Computed values

We ran PET-MAD-S 1.6 (machine-learned potential) on trigonal InN₂Sc [P3m1] and found that its atomic volume is 15.0 Å³/atom.

When Ni7Au [Fm-3m] (+1.5% shear strain between [110] and [001]) is calculated with DFT-PBEsol, the ⟨d_NN⟩ is 2.504 Å, the shortest bond length from Ni to its first coordination sphere is 2.504 Å and the largest Ni–ligand distance in the first coordination shell is 2.531 Å.